Computed values

Formula, Space group, Case, Theory, Result
K2Cu3FeF12, P1, -, r2SCAN+U, calculated band-gap energy 1.06 eV
SnAsN, P2_1/c, -, r2SCAN+rVV10, small-sphere absorption in water over the 400–700 nm range 12 μm²/μm³; small-sphere absorption in water over the 700–1350 nm range 5.8 μm²/μm³
C10H6CuN6O8, P-1, -, DFT-HSE06, calculated band-gap energy 3.69 eV
Ni2RhSi4, R-3m, -, DFT-r2SCAN, shear elastic modulus 71.8 GPa; tensile modulus 190 GPa; Poisson's ratio σ 0.32; ρ 5.91 g/cm^3; bulk modulus B 178 GPa; universal anisotropic index 1.9
TiTa4Mn5, P4/mmm, -, DFT-r2SCAN, logarithmic volume derivative of the magnetic moment 26.0; bulk modulus B 232 GPa
Hf6AlSn2, P-62m, -, DFT-r2SCAN, E_f -0.38 eV atom⁻¹
EuCu2, Imma, Eu-151 Mossbauer data, DFT-r2SCAN, Eu isomer shift relative to EuF3 -5.2 mm/s; electric quadrupole interaction parameter eQV_zz for europium -3.57 mm/s; principal EFG component V_zz at the Eu site -2.84 ×10²¹ V/m²; EFG asymmetry parameter η at the Eu site 0.19
Li6TcO6, P-1, -, DFT-r2SCAN, net spin moment 0.08 Bohr magnetons per atom